PBEsol run on trigonal IrNiCu (space group P3m1), on the lattice of CoNiCu finished: lowest zone-center optical phonon frequency (negative if imaginary) = 119.8 cm^-1
SevenNet-l3i5 (machine-learned potential) run on Ni3SbSn2 (space group P6/mmm) finished: lowest zone-center optical phonon frequency (negative if imaginary) = -30.91 cm^-1
MACE-MPA-0 (machine-learned potential) run on tetragonal MoFe3Si2 (space group P4/mmm), +0.8% uniaxial strain along [001] finished: lowest zone-center optical phonon frequency (negative if imaginary) = 96.03 cm^-1
PBEsol run on orthorhombic strontium peroxide (space group Immm) finished: lowest zone-center optical phonon frequency (negative if imaginary) = 182.2 cm^-1
rev-vdW-DF2 run on TaS2 (space group R-3m), +2.25% shear strain between [11-20] and [1-100] finished: lowest zone-center optical phonon frequency (negative if imaginary) = 219.3 cm^-1
LDA run on cubic TiCu2Al (space group Fm-3m), -1.6% biaxial strain in the (001) plane finished: lowest zone-center optical phonon frequency (negative if imaginary) = 149.5 cm^-1
HSE06 run on monoclinic ordered MgSnP1.5As0.5 (space group C2), +2.25% biaxial strain in the (001) plane, other dimensions held finished: lowest zone-center optical phonon frequency (negative if imaginary) = 88.64 cm^-1
r²SCAN run on trigonal ScGa4AlN6 (space group P3m1) finished: lowest zone-center optical phonon frequency (negative if imaginary) = 56.83 cm^-1, average high-frequency dielectric constant = 5.508, directionally averaged long-wavelength refractive index = 2.347, signed birefringence (nε − nω) = -0.029
SevenNet-l3i5 (machine-learned potential) run on orthorhombic Ba2Bi2O7 (space group Imma) finished: lowest zone-center optical phonon frequency (negative if imaginary) = 36.14 cm^-1
HSE06 run on rhombohedral ordered In0.2Ga0.8P0.4As0.6 (space group R3m), +1.2% biaxial strain in the (0001) plane finished: lowest zone-center optical phonon frequency (negative if imaginary) = 44.70 cm^-1
LDA run on Bi2Cl2I3Br (space group P1) finished: lowest zone-center optical phonon frequency (negative if imaginary) = 30.52 cm^-1
HSE06 run on tetragonal Pt4Ag (space group I4/m) finished: lowest zone-center optical phonon frequency (negative if imaginary) = 96.75 cm^-1
r²SCAN run on orthorhombic AgAuSn8 (space group C222), -2% biaxial strain in the (100) plane finished: lowest zone-center optical phonon frequency (negative if imaginary) = 22.20 cm^-1
PBEsol run on monoclinic Cd6Te5Se (space group Cm), +0.75% biaxial strain in the (010) plane finished: lowest zone-center optical phonon frequency (negative if imaginary) = 26.09 cm^-1
PBEsol run on rhombohedral SrAl2B2O7 (space group R32) finished: lowest zone-center optical phonon frequency (negative if imaginary) = 22.75 cm^-1, mean phonon thermal conductivity κph at a temperature of 300 K = 2.423 W/m-K, in-plane (⊥ c) lattice thermal conductivity at 300 K = 2.642 W/m-K, phonon thermal conductivity along the c-axis at 300 K = 1.986 W/m-K, average κL at 300 K (isotopically pure) = 2.423 W/m-K
PET-OMat-S (machine-learned potential) run on tetragonal Hf3Zn2In (space group P4/mmm), +1% uniaxial strain along [001] finished: lowest zone-center optical phonon frequency (negative if imaginary) = 60.28 cm^-1
GFN1-xTB (tight binding) run on rhombohedral ordered Ge0.375Si0.625 (space group R3m) finished: lowest zone-center optical phonon frequency (negative if imaginary) = 52.35 cm^-1
HSE03 run on hexagonal MgTi5 (space group P-6m2), at 5 GPa finished: lowest zone-center optical phonon frequency (negative if imaginary) = 54.29 cm^-1
PBEsol run on tetragonal LaRh2In2B (space group P4/mmm) finished: lowest zone-center optical phonon frequency (negative if imaginary) = 77.34 cm^-1
r²SCAN run on tetragonal magnesium selenide (space group P4_2/mnm), +1.6% biaxial strain in the (100) plane, other dimensions held finished: lowest zone-center optical phonon frequency (negative if imaginary) = 34.07 cm^-1, average high-frequency dielectric constant = 4.069, directionally averaged long-wavelength refractive index = 2.017; vs lab value: unstrained MgSe (phase not stated): refractive index = 2.48 (at 589 nm); unstrained MgSe (rock-salt, Fm-3m): electronic permittivity = 5.95
PBEsol+D3(BJ) run on stannite CuZn2InS4 (space group I-42m) finished: lowest zone-center optical phonon frequency (negative if imaginary) = 65.32 cm^-1
PET-MAD-S 1.6 (machine-learned potential) run on orthorhombic BaAsF (space group Cmcm), -2% biaxial strain in the (001) plane finished: lowest zone-center optical phonon frequency (negative if imaginary) = 79.09 cm^-1
MACE-MPA-0 (machine-learned potential) run on monoclinic Mg6Hf2ZrIn3 (space group C2/m) finished: lowest zone-center optical phonon frequency (negative if imaginary) = 67.72 cm^-1
vdW-DF2 run on tetragonal SrMgZrPt2 (space group I-4m2) finished: lowest zone-center optical phonon frequency (negative if imaginary) = 80.15 cm^-1